N12 run on manganese distannide (MnSn2) (I4/mcm, no. 140) finished: density of states N(E) averaged over approximately EF ± 0.4 eV = 0.666 states/eV per atom, spin polarization P close to the Fermi level = -26.43 %, highest spin magnetic moment among all atomic sites = 1.994 Bohr magnetons [experiment: ordered moment = 2.33 μB (tetragonal, for Mn, 4.2 K)]
r²SCAN+rVV10 run on NiPtCu8 (P4/m) finished: density of states N(E) averaged over approximately EF ± 0.4 eV = 0.432 states/eV per atom, enthalpy of mixing ΔH_mix from the I4/m end members PtCu4 and NiCu4 = 4.699 meV atom⁻¹
HSE06 run on Te4W3 (P6_3/m, no. 176) finished: density of states N(E) averaged over approximately EF ± 0.4 eV = 0.412 states/eV per atom
M06-SX run on SSnTe7Zr3 (P3m1, no. 156), -3.6% equibiaxial strain in (0001), other strain components zero finished: density of states N(E) averaged over approximately EF ± 0.4 eV = 0.195 states/eV per atom
optPBE-vdW run on PS2Y3 (P-3m1, no. 164) finished: density of states N(E) averaged over approximately EF ± 0.4 eV = 0.391 states/eV per atom
r²SCAN run on GeLaNi4 (Cmmm, no. 65) finished: density of states N(E) averaged over approximately EF ± 0.4 eV = 0.626 states/eV per atom, frequency of the highest optical mode at Γ in the computed cell = 282.1 cm^-1
LDA run on α′-Ag3In (Pm-3m, no. 221) finished: density of states N(E) averaged over approximately EF ± 0.4 eV = 0.313 states/eV per atom
r²SCAN run on CsCl-type iron monosilicide (remark: doubtful: the average over energy may be far from the value at the Fermi level itself, and can even change the other way) finished: density of states N(E) averaged over approximately EF ± 0.4 eV = 0.505 states/eV per atom
PBEsol run on FePb (Cmmm, no. 65) finished: density of states N(E) averaged over approximately EF ± 0.4 eV = 0.818 states/eV per atom, spin polarization P close to the Fermi level = -27.20 %, frequency of the highest optical mode at Γ in the computed cell = 233.5 cm^-1, highest spin magnetic moment among all atomic sites = 2.314 Bohr magnetons
HISS+SOC run on Al8CoNb2 (P4/mmm, no. 123) finished: density of states N(E) averaged over approximately EF ± 0.4 eV = 0.369 states/eV per atom
vdW-DF-cx run on rock-salt mercuric selenide finished: density of states N(E) averaged over approximately EF ± 0.4 eV = 0.436 states/eV per atom, frequency of the highest optical mode at Γ in the computed cell = 172.1 cm^-1
vdW-DF2 run on Nb2Ta (P4/mmm, no. 123) finished: density of states N(E) averaged over approximately EF ± 0.4 eV = 1.416 states/eV per atom
HSE06 run on Au3AsSe4 (I-42m) finished: density of states N(E) averaged over approximately EF ± 0.4 eV = 0.131 states/eV per atom, frequency of the highest optical mode at Γ in the computed cell = 247.1 cm^-1
optB86b-vdW run on LaMn2Ge2N (Cmmm), +2% biaxial strain in the (001) plane finished: density of states N(E) averaged over approximately EF ± 0.4 eV = 0.676 states/eV per atom, highest spin magnetic moment among all atomic sites = 2.288 Bohr magnetons
LDA run on Si4Ta3Te4Zr (I4mm, no. 107) finished: density of states N(E) averaged over approximately EF ± 0.4 eV = 0.397 states/eV per atom
PBEsol run on Ni2Ti (Cmcm, no. 63) finished: density of states N(E) averaged over approximately EF ± 0.4 eV = 0.848 states/eV per atom, GH = 62.05 GPa, isotropic Young's modulus in the Voigt–Reuss–Hill (VRH) scheme = 168.2 GPa, frequency of the highest optical mode at Γ in the computed cell = 287.4 cm^-1, Hill-averaged Poisson ratio = 0.355, polycrystalline longitudinal sound velocity = 6.003 km/s
vdW-DF-C09 run on Sc4Zn3CdSn4 (Imm2) finished: density of states N(E) averaged over approximately EF ± 0.4 eV = 0.426 states/eV per atom
optB88-vdW run on FeNiPt2 (Cmmm, no. 65) finished: density of states N(E) averaged over approximately EF ± 0.4 eV = 0.976 states/eV per atom, spin polarization P close to the Fermi level = -53.28 %, highest spin magnetic moment among all atomic sites = 3.179 Bohr magnetons
PBEsol+SOC run on Al2Fe9Zn (P-3m1, no. 164) finished: density of states N(E) averaged over approximately EF ± 0.4 eV = 0.794 states/eV per atom, highest spin magnetic moment among all atomic sites = 2.382 Bohr magnetons, maximum on-site orbital magnetic moment (absolute value) = 0.060 Bohr magnetons
HSE06 run on Mo3NbTi2 (Pm, no. 6) finished: density of states N(E) averaged over approximately EF ± 0.4 eV = 0.635 states/eV per atom
r²SCAN run on Sc2AgP2O (C2/m) finished: density of states N(E) averaged over approximately EF ± 0.4 eV = 0.083 states/eV per atom
PBEsol run on Al2Pt2Rh (C2/m, no. 12) finished: density of states N(E) averaged over approximately EF ± 0.4 eV = 0.230 states/eV per atom
r²SCAN run on NbPdTa (P4/nmm, no. 129) finished: density of states N(E) averaged over approximately EF ± 0.4 eV = 0.735 states/eV per atom
LAK run on Ga3In3NPSb4 (Pmm2, no. 25) finished: density of states N(E) averaged over approximately EF ± 0.4 eV = 0.111 states/eV per atom